1. CdZn2SeS2 (Cc): HSE maximum zone-centre vibrational frequency of the computational cell 311.9 cm⁻¹, ΔH_mix relative to CdZn2Se3 (Cc) and CdZn2S3 (Cc) 4.525 meV atom⁻¹
2. GaIrMgTi (F-43m): r²SCAN (remark: without LO-TO splitting) highest phonon wavenumber at q = 0 (without LO–TO splitting) 341 cm⁻¹
3. GaInSe3 (Cc): rev-vdW-DF2 hole effective mass m_h* harmonically averaged over directions 0.290 m0
4. As4BeHgSn2 (I-42m): MACE-MPA-0 (machine-learned potential) G_H 20.04 GPa, E_Hill 53.73 GPa, elastic stiffness c11 75.99 GPa, elastic stiffness c12 48.46 GPa, elastic stiffness c13 47.86 GPa, elastic stiffness c33 66.99 GPa
5. Al2Te5 (Cmc21), -1% biaxial strain in the (001) plane: PET-OMAD-S+D3(BJ) (machine-learned potential) wavenumber of the lowest-lying optical phonon at the Brillouin zone centre (negative if imaginary) 26.73 cm⁻¹
6. La2Mn2O3S2 (I4/mmm): LAK magnetization M 0.00 Bohr magnetons per atom
7. AsCu3Te4 (I-42m), +2% uniaxial strain along [100]: r²SCAN (remark: without LO-TO splitting) highest phonon wavenumber at q = 0 (without LO–TO splitting) 192 cm⁻¹
8. Cu2Pb2Zr (I4/mmm), on the lattice of ZrCu2Ge2: GGA-PBEsol theoretical band-gap energy 0.00 eV
9. H3ISi (Pmn21): rVV10 wavenumber of the lowest-lying optical phonon at the Brillouin zone centre (negative if imaginary) 32.17 cm⁻¹
10. MoTa4 (C2/m): optB86b-vdW electronic DOS in a window of about ±0.2 eV centered on the Fermi energy 1.061 states/eV per atom
11. Sc2HfAu (P4/mmm): HSE electronic DOS in a window of about ±0.2 eV centered on the Fermi energy 0.830 states/eV per atom, mean Fermi speed 3.156 10⁵ m/s, G_H 51.59 GPa, E_Hill 130.5 GPa, elastic stiffness c11 171.1 GPa, elastic stiffness c12 34.75 GPa
12. Sc2SeI4 (I4/mmm): r²SCAN electronic DOS in a window of about ±0.2 eV centered on the Fermi energy 1.096 states/eV per atom
13. AsMn2NSr (Cmcm): r²SCAN bulk modulus K 71 GPa
14. MgNZr3 (Pm-3m): LDA E_form -0.92 eV atom⁻¹
15. In5As4Sb (I-4m2): PET-OMAD-S (machine-learned potential) G_H 23.22 GPa, E_Hill 60.18 GPa, elastic stiffness c11 85.16 GPa, elastic stiffness c12 22.68 GPa, elastic stiffness c13 39.62 GPa, elastic stiffness c33 68.64 GPa
16. SrV2PdO8 (P-3): r²SCAN+D3(BJ) wavenumber of the lowest-lying optical phonon at the Brillouin zone centre (negative if imaginary) 67.40 cm⁻¹, average electronic part of the relative permittivity 5.437, directionally averaged long-wavelength refractive index 2.332, optical birefringence (extraordinary minus ordinary) -0.224